DFT results

We ran transition-state theory on HSE06-D3(BJ)//r2SCAN+rVV10 (no better than guessing on published processes) on the initial uptake of PH3 with no inhibitor on Si(100)-(2×1) surface with two H per dimer (one on each atom) versus an amorphous SiO$_2$ surface with 4.1 OH sites per nm² (p$_{precursor}$ = 10 Pa) (remark: r2SCAN+rVV10 missed its lab check on sticking probabilities; first steps on ideal surfaces, not a film's selectivity; one patch of a glass that a learned potential made; the limits are for a further step that takes 1 s or no time; the slab has a lower form; this approach missed its lab check on selectivity) and found that its lower limit of log10 of the uptake rate on H-terminated Si over that on SiO2 (400 °C) is 4.0, its lower limit of log10 of the uptake rate on H-terminated Si over that on SiO2 (500 °C) is 2.0, its lower limit of log10 of the uptake rate on H-terminated Si over that on SiO2 (600 °C) is 0.3, its upper limit of log10 of the uptake rate on H-terminated Si over that on SiO2 (400 °C) is 8.0, its upper limit of log10 of the uptake rate on H-terminated Si over that on SiO2 (500 °C) is 8.8 and its upper limit of log10 of the uptake rate on H-terminated Si over that on SiO2 (600 °C) is 7.9.